DFT results

Compound & Space group & Method & Result \\
\hline
orthorhombic YIr$_2$Ga$_5$ & Immm & r2SCAN & states at the Fermi level per eV per atom of its element (Y 4d) 0.40; states at the Fermi level per eV per atom of its element (Ir 5d) 0.45; states at the Fermi level per eV per atom of its element (Ga 4s) 0.035; states at the Fermi level per eV per atom of its element (Ga 4p) 0.28 \\
Pd3CuS & P21 & r2SCAN & field gradient Vzz (Cu) 2.25 ×10²¹ V/m²; field gradient's asymmetry (Cu) 0.69; quadrupole coupling size (Cu) 11.9 MHz; highest NQR line (Cu) 6.43 MHz; field gradient Vzz (S) -4.52 ×10²¹ V/m²; field gradient's asymmetry (S) 0.52 \\